Relaxed structures from a DFT study of the In vacancy at the P core of the Lomer edge dislocation in InP (F-43m)

They can include metastable forms and reference structures, such as a clean host or a free molecule. Learned potentials proposed many of the starting structures, and made any amorphous part.

The defect in the dipole's cell (In279P280, charge -2, net moment 1 μB), relaxed in r2SCAN:
559
Lattice="20.6708 -20.9767 -2.0937 20.6722 20.9767 2.0832 0 0 16.707" pbc="T T T"
In 20.708 -18.75 -0.015
P 18.778 -17.152 0.01
P 22.88 -17.244 -0.005
In 21.272 -12.76 -0.002
In 25.405 -12.792 -0.005
In 17.204 -12.672 -0.008
In 13.136 -12.475 -0.012
P 27.559 -11.337 -0.006
P 19.275 -11.206 -0.004
P 23.356 -11.248 -0.004
P 11.029 -11.105 -0.004
P 15.232 -11.109 -0.004
In 8.943 -6.941 -0.002
In 13.099 -6.941 -0.004
In 17.193 -6.836 -0.004
In 21.208 -6.74 -0.005
In 25.378 -6.718 -0.006
In 29.622 -6.615 -0.007
In 33.794 -6.613 -0.008
P 11.021 -5.558 -0.003
P 6.938 -5.436 -0.002
P 15.104 -5.434 -0.004
P 19.123 -5.225 -0.005
P 23.238 -5.222 -0.006
P 27.427 -5.165 -0.007
P 35.95 -5.149 -0.009
P 31.698 -5.036 -0.008
In 9.539 -1.367 -0.002
In 12.504 -1.366 -0.003
In 1.572 -0.752 0
In 5.73 -0.836 -0.001
In 16.314 -0.834 -0.004
In 20.472 -0.761 -0.005
In 24.692 -0.725 -0.006
In 38.622 -0.659 -0.01
In 29.026 -0.616 -0.007
P 33.97 -1.984 1.882
In 33.483 2.565 1.9
In 37.359 2.276 2.003
P 20.211 -20.199 2.072
In 23.126 -15.775 2.084
In 19.019 -15.723 2.097
P 25.288 -14.304 2.081
P 21.126 -14.225 2.091
P 17.098 -14.098 2.081
In 19.296 -9.76 2.083
In 27.561 -9.78 2.081
In 11.025 -9.709 2.084
In 15.222 -9.712 2.082
In 23.374 -9.748 2.084
P 8.923 -8.335 2.088
P 13.125 -8.334 2.087
P 17.267 -8.254 2.084
P 21.311 -8.218 2.083
P 25.457 -8.244 2.082
P 29.624 -8.196 2.077
In 11.019 -4.199 2.11
In 7.037 -4.022 2.085
In 14.998 -4.021 2.083
In 18.901 -3.763 2.084
In 23.027 -3.732 2.082
In 27.307 -3.635 2.075
In 35.968 -3.565 2.062
In 31.855 -3.467 2.104
P 9.098 -2.611 2.14
P 12.94 -2.609 2.141
P 5.255 -2.271 2.085
P 16.782 -2.268 2.084
P 20.877 -2.216 2.083
P 25.052 -2.204 2.08
P 38.295 -2.198 2.057
P 29.401 -2.12 2.072
In 8.527 2.024 2.1
In 13.519 2.024 2.097
In 4.222 2.197 2.092
In 17.829 2.194 2.089
In 22.017 2.221 2.084
In 26.118 2.254 2.075
In 29.931 2.783 2.07
P 11.027 3.23 2.091
P 6.482 3.616 2.084
P 15.573 3.612 2.081
P 19.853 3.724 2.084
P 23.99 3.774 2.083
P 35.545 4.012 2.073
P 27.813 4.086 2.087
P 31.786 4.409 2.066
In 8.952 8.03 2.088
In 13.102 8.032 2.087
In 17.316 8.186 2.084
In 21.451 8.211 2.083
In 25.508 8.328 2.082
In 29.596 8.506 2.078
P 11.026 9.62 2.087
P 15.163 9.64 2.085
P 19.368 9.722 2.084
P 23.435 9.78 2.083
P 27.495 9.866 2.082
In 25.518 14.143 2.082
In 21.494 14.249 2.083
In 17.319 14.28 2.084
P 23.589 15.75 2.083
P 19.467 15.76 2.084
P 35.959 -5.159 4.145
In 29.006 -0.651 4.144
In 34.354 -0.739 4.057
In 38.637 -0.722 4.134
P 36.654 0.853 4.117
P 32.821 1.362 4.146
In 35.671 5.457 4.133
In 31.72 5.773 4.136
In 20.678 -18.764 4.162
P 22.849 -17.252 4.169
P 18.713 -17.206 4.168
In 21.268 -12.762 4.179
In 25.401 -12.795 4.17
In 17.2 -12.667 4.165
In 13.135 -12.468 4.17
P 27.555 -11.339 4.169
P 19.273 -11.205 4.171
P 23.353 -11.249 4.173
P 11.027 -11.103 4.175
P 15.231 -11.104 4.173
In 8.938 -6.941 4.181
In 13.104 -6.941 4.18
In 17.19 -6.834 4.171
In 21.206 -6.74 4.172
In 25.374 -6.719 4.168
In 29.598 -6.644 4.172
In 33.804 -6.635 4.174
P 11.021 -5.572 4.202
P 6.936 -5.434 4.176
P 15.105 -5.432 4.175
P 19.123 -5.225 4.172
P 23.237 -5.222 4.171
P 27.424 -5.165 4.164
P 31.687 -5.076 4.169
In 9.649 -1.201 4.211
In 12.386 -1.199 4.212
In 1.537 -0.757 4.17
In 5.705 -0.837 4.181
In 16.326 -0.837 4.18
In 20.486 -0.76 4.173
In 24.706 -0.729 4.165
P 7.928 0.625 4.177
P 14.11 0.626 4.177
P 3.745 0.746 4.174
P 18.292 0.744 4.173
P 22.489 0.773 4.17
P 26.71 0.834 4.166
P 30.587 1.385 4.157
In 11.025 4.829 4.184
In 6.662 5.114 4.175
In 15.387 5.113 4.172
In 19.594 5.202 4.172
In 23.717 5.236 4.17
In 27.701 5.509 4.173
P 8.924 6.457 4.176
P 13.127 6.456 4.174
P 17.434 6.669 4.17
P 21.607 6.733 4.171
P 25.6 6.901 4.173
P 29.617 7.111 4.161
P 33.804 7.127 4.166
In 11.029 11.192 4.176
In 15.161 11.201 4.173
In 19.34 11.232 4.171
In 23.414 11.228 4.171
In 27.497 11.267 4.17
P 17.26 12.734 4.168
P 25.451 12.721 4.17
P 13.094 12.781 4.173
P 21.4 12.764 4.171
In 23.799 17.216 4.171
In 19.647 17.268 4.164
P 21.826 18.76 4.166
In 36.095 -3.663 6.243
P 38.316 -2.196 6.244
In 37.26 2.223 6.214
In 29.932 2.749 6.245
In 33.476 2.729 6.223
In 29.599 8.502 6.248
P 20.21 -20.202 6.26
In 18.992 -15.757 6.26
In 23.113 -15.78 6.259
P 25.275 -14.306 6.257
P 21.102 -14.244 6.26
P 17.112 -14.085 6.261
In 19.292 -9.76 6.26
In 27.554 -9.789 6.26
In 11.023 -9.707 6.264
In 15.224 -9.71 6.264
In 23.375 -9.746 6.259
P 8.92 -8.338 6.269
P 13.126 -8.337 6.268
P 17.267 -8.251 6.26
P 21.309 -8.22 6.26
P 25.458 -8.243 6.258
P 29.62 -8.209 6.259
In 11.02 -4.135 6.271
In 7.049 -4.014 6.266
In 14.987 -4.014 6.265
In 18.906 -3.762 6.261
In 23.031 -3.733 6.259
In 27.291 -3.653 6.254
In 31.726 -3.521 6.25
P 9.07 -2.586 6.27
P 12.969 -2.584 6.27
P 5.246 -2.278 6.265
P 16.791 -2.276 6.263
P 20.885 -2.217 6.26
P 25.057 -2.203 6.257
P 29.384 -2.113 6.252
P 34.013 -2.108 6.252
In 8.497 2.023 6.268
In 13.537 2.026 6.268
In 4.196 2.19 6.264
In 17.838 2.192 6.262
In 22.023 2.218 6.259
In 26.119 2.248 6.254
P 11.022 3.218 6.263
P 6.455 3.619 6.263
P 15.586 3.618 6.261
P 19.86 3.724 6.26
P 23.995 3.771 6.259
P 27.822 4.071 6.258
P 35.573 4.067 6.253
P 31.708 4.464 6.252
In 8.947 8.027 6.265
In 13.103 8.028 6.263
In 17.317 8.183 6.259
In 21.453 8.211 6.259
In 25.508 8.33 6.261
P 11.024 9.614 6.262
P 15.164 9.636 6.26
P 19.369 9.721 6.258
P 23.436 9.781 6.26
P 27.497 9.863 6.256
In 25.521 14.143 6.259
In 21.495 14.249 6.257
In 17.332 14.266 6.255
P 23.589 15.748 6.26
P 19.468 15.763 6.253
P 22.849 -17.252 8.349
In 21.268 -12.761 8.34
In 25.398 -12.798 8.346
P 27.552 -11.345 8.345
P 19.273 -11.204 8.35
P 23.353 -11.25 8.344
In 21.208 -6.74 8.348
In 25.373 -6.723 8.347
In 29.595 -6.648 8.346
In 33.805 -6.649 8.345
P 19.126 -5.227 8.349
P 23.24 -5.221 8.348
P 27.426 -5.167 8.347
P 35.965 -5.172 8.345
P 31.694 -5.068 8.346
In 16.324 -0.837 8.35
In 20.488 -0.761 8.349
In 24.707 -0.732 8.348
In 28.999 -0.653 8.347
In 34.407 -0.657 8.345
In 38.662 -0.737 8.344
P 18.294 0.742 8.349
P 22.492 0.772 8.348
P 26.713 0.832 8.348
P 36.67 0.843 8.344
P 30.585 1.383 8.346
P 32.818 1.384 8.346
In 15.392 5.116 8.35
In 19.597 5.201 8.348
In 23.719 5.234 8.348
In 27.708 5.499 8.346
In 35.689 5.483 8.345
In 31.705 5.802 8.346
P 13.126 6.451 8.349
P 17.439 6.67 8.348
P 21.61 6.733 8.348
P 25.606 6.894 8.347
P 29.602 7.127 8.346
P 33.803 7.129 8.345
In 19.343 11.227 8.348
In 23.413 11.231 8.346
In 27.499 11.26 8.349
P 17.263 12.729 8.345
P 25.453 12.717 8.346
P 21.398 12.765 8.347
In 23.797 17.217 8.348
In 19.667 17.252 8.343
P 21.821 18.761 8.345
In 20.678 -18.763 8.357
P 18.712 -17.205 8.352
In 17.202 -12.669 8.357
In 13.135 -12.469 8.355
P 11.027 -11.104 8.352
P 15.233 -11.108 8.35
In 8.944 -6.927 8.352
In 13.098 -6.927 8.351
In 17.192 -6.834 8.35
P 11.021 -5.549 8.351
P 6.931 -5.436 8.352
P 15.11 -5.435 8.35
In 9.647 -1.218 8.351
In 12.387 -1.217 8.351
In 1.539 -0.76 8.353
In 5.706 -0.838 8.352
P 7.93 0.62 8.351
P 14.106 0.621 8.35
P 3.74 0.743 8.353
In 11.022 4.821 8.35
In 6.65 5.115 8.351
P 8.919 6.451 8.35
In 11.026 11.18 8.352
In 15.167 11.19 8.351
P 13.096 12.767 8.351
P 20.212 -20.199 10.448
In 23.125 -15.775 10.435
In 19.019 -15.723 10.424
P 25.288 -14.305 10.436
P 21.125 -14.225 10.428
P 17.099 -14.098 10.442
In 19.296 -9.76 10.439
In 27.555 -9.79 10.432
In 11.025 -9.707 10.441
In 15.224 -9.712 10.439
In 23.373 -9.749 10.434
P 8.92 -8.338 10.434
P 13.127 -8.337 10.434
P 17.268 -8.254 10.439
P 21.311 -8.218 10.437
P 25.457 -8.245 10.436
P 29.62 -8.209 10.432
In 11.02 -4.135 10.431
In 7.049 -4.013 10.437
In 14.987 -4.014 10.436
In 18.907 -3.762 10.436
In 23.031 -3.733 10.437
In 27.291 -3.653 10.44
In 36.095 -3.663 10.446
In 31.726 -3.522 10.441
P 9.07 -2.586 10.432
P 12.969 -2.584 10.432
P 5.246 -2.277 10.439
P 16.791 -2.276 10.436
P 20.886 -2.217 10.437
P 25.057 -2.203 10.438
P 38.316 -2.196 10.443
P 29.384 -2.113 10.441
P 34.013 -2.108 10.438
In 8.497 2.023 10.434
In 13.537 2.026 10.432
In 4.196 2.19 10.441
In 17.838 2.192 10.435
In 22.023 2.218 10.437
In 26.118 2.248 10.441
In 29.932 2.749 10.447
P 11.022 3.218 10.438
P 6.454 3.619 10.44
P 15.586 3.618 10.438
P 19.86 3.724 10.437
P 23.995 3.771 10.437
P 27.821 4.071 10.435
P 35.573 4.067 10.437
P 31.708 4.464 10.439
In 8.946 8.023 10.437
In 13.103 8.024 10.437
In 17.32 8.18 10.439
In 21.454 8.211 10.437
In 25.506 8.328 10.433
In 29.599 8.502 10.445
P 11.024 9.609 10.439
P 15.166 9.632 10.438
P 19.369 9.72 10.438
P 23.436 9.783 10.435
P 27.495 9.859 10.438
In 25.52 14.143 10.434
In 17.344 14.25 10.438
In 21.496 14.247 10.437
P 23.586 15.749 10.436
P 19.467 15.762 10.437
In 37.26 2.223 10.473
In 33.476 2.729 10.468
In 20.708 -18.751 12.535
P 18.779 -17.152 12.511
P 22.879 -17.244 12.524
In 21.272 -12.76 12.522
In 25.405 -12.793 12.524
In 17.205 -12.671 12.53
In 13.136 -12.475 12.535
P 27.558 -11.338 12.525
P 19.275 -11.206 12.526
P 23.356 -11.248 12.523
P 11.029 -11.106 12.528
P 15.233 -11.108 12.527
In 8.938 -6.94 12.521
In 13.104 -6.94 12.521
In 17.191 -6.834 12.528
In 21.207 -6.74 12.525
In 25.374 -6.721 12.525
In 29.598 -6.644 12.52
In 33.804 -6.635 12.516
P 11.021 -5.572 12.5
P 6.937 -5.434 12.527
P 15.106 -5.432 12.526
P 19.124 -5.226 12.525
P 23.238 -5.222 12.525
P 27.424 -5.166 12.529
P 35.958 -5.159 12.544
P 31.687 -5.076 12.522
In 9.649 -1.2 12.491
In 12.386 -1.199 12.49
In 1.537 -0.757 12.536
In 5.705 -0.837 12.523
In 16.326 -0.837 12.519
In 20.486 -0.76 12.525
In 24.706 -0.729 12.53
In 29.006 -0.651 12.549
P 7.929 0.626 12.526
P 14.11 0.626 12.523
P 3.745 0.746 12.532
P 18.292 0.744 12.525
P 22.489 0.773 12.526
P 26.71 0.834 12.529
P 30.587 1.385 12.535
P 32.821 1.362 12.545
In 11.025 4.827 12.518
In 6.66 5.113 12.529
In 15.388 5.112 12.528
In 19.595 5.201 12.525
In 23.717 5.235 12.526
In 27.701 5.509 12.52
P 8.924 6.454 12.527
P 13.127 6.454 12.527
P 17.435 6.667 12.529
P 21.608 6.734 12.525
P 25.599 6.9 12.521
P 29.617 7.11 12.532
P 33.804 7.126 12.524
In 11.026 11.18 12.526
In 15.167 11.19 12.526
In 19.343 11.228 12.527
In 23.414 11.229 12.525
In 27.495 11.266 12.522
P 17.262 12.729 12.531
P 25.45 12.722 12.524
P 13.096 12.768 12.527
P 21.399 12.765 12.526
In 23.797 17.217 12.524
In 19.667 17.252 12.532
P 21.821 18.761 12.527
In 34.354 -0.739 12.632
In 38.637 -0.722 12.554
P 36.654 0.854 12.57
In 35.672 5.457 12.557
In 31.721 5.773 12.556
P 20.26 -20.196 14.614
In 23.134 -15.771 14.613
In 19.025 -15.721 14.614
P 25.294 -14.301 14.613
P 21.133 -14.222 14.613
P 17.1 -14.1 14.615
In 19.296 -9.761 14.615
In 27.562 -9.78 14.613
In 11.024 -9.709 14.615
In 15.224 -9.712 14.615
In 23.375 -9.748 14.613
P 8.922 -8.335 14.614
P 13.125 -8.335 14.613
P 17.268 -8.254 14.615
P 21.311 -8.219 14.614
P 25.458 -8.244 14.613
P 29.624 -8.196 14.616
In 11.019 -4.199 14.592
In 7.038 -4.022 14.618
In 14.999 -4.021 14.617
In 18.902 -3.763 14.613
In 23.028 -3.732 14.614
In 27.307 -3.636 14.618
In 35.968 -3.565 14.628
In 31.855 -3.467 14.588
P 9.098 -2.61 14.563
P 12.941 -2.609 14.561
P 5.256 -2.27 14.619
P 16.782 -2.268 14.615
P 20.877 -2.216 14.614
P 25.052 -2.204 14.616
P 38.295 -2.198 14.63
P 29.401 -2.12 14.621
In 8.527 2.023 14.604
In 13.519 2.024 14.603
In 4.222 2.197 14.613
In 17.829 2.194 14.609
In 22.017 2.221 14.613
In 26.118 2.254 14.62
In 29.931 2.782 14.622
P 11.027 3.23 14.611
P 6.482 3.616 14.621
P 15.573 3.612 14.619
P 19.853 3.724 14.614
P 23.99 3.773 14.614
P 35.545 4.011 14.618
P 27.813 4.086 14.606
P 31.786 4.409 14.626
In 8.95 8.028 14.615
In 13.103 8.029 14.615
In 17.317 8.184 14.615
In 21.452 8.211 14.614
In 25.508 8.329 14.612
In 29.596 8.506 14.614
P 11.025 9.616 14.617
P 15.164 9.637 14.617
P 19.368 9.721 14.616
P 23.435 9.781 14.613
P 27.494 9.866 14.612
In 25.521 14.144 14.613
In 21.496 14.249 14.616
In 17.331 14.266 14.621
P 23.589 15.75 14.613
P 19.468 15.763 14.621
In 37.359 2.276 14.685
P 33.97 -1.984 14.808
In 33.484 2.564 14.792
P 8.002 0.614 16.705
P 14.048 0.613 16.704
P 18.274 0.75 16.703
P 3.782 0.754 16.706
P 22.472 0.774 16.702
P 26.691 0.832 16.701
P 36.699 0.919 16.697
P 32.761 1 16.699
P 30.562 1.423 16.699
In 11.027 4.83 16.705
In 6.666 5.119 16.706
In 15.387 5.117 16.704
In 19.592 5.202 16.703
In 23.715 5.237 16.702
In 35.68 5.442 16.699
In 27.701 5.506 16.7
In 31.704 5.773 16.699
P 8.928 6.459 16.706
P 13.127 6.457 16.705
P 17.433 6.67 16.704
P 21.605 6.734 16.702
P 25.599 6.9 16.701
P 29.609 7.117 16.7
P 33.804 7.112 16.699
In 11.029 11.192 16.704
In 15.161 11.202 16.704
In 19.34 11.232 16.704
In 23.413 11.228 16.701
In 27.497 11.266 16.7
P 17.26 12.734 16.708
P 25.451 12.721 16.701
P 13.094 12.781 16.705
P 21.4 12.764 16.703
In 23.799 17.217 16.701
In 19.647 17.268 16.71
P 21.826 18.761 16.707
